Simulation summary

At the hybrid DFT (HSE06) level, ordered Mg0.5Zn0.5SiN2 in Pc shows a theoretical band gap E_g of 5.0 eV. At the DFT (r2SCAN) level, the (0001) surface of Tl2Hf4N3 in R-3m (remark: on (0001), next to Tl) shows a dissociative adsorption barrier of gas-phase H2 (r2SCAN) of 1.12 eV, an E_TS for H2 dissociation in r2SCAN of 1.12 eV and an E_ads(dissociated H2, adjacent fragments, r2SCAN) of 0.60 eV. According to hybrid DFT (HSE06), YNaB4C4 in I422 has a total magnetic moment per atom of 0.0 μB/atom. At the DFT (r2SCAN) level, Pt42Ni5Ca in P-6m2 shows a ΔE_f of -0.1 eV per atom.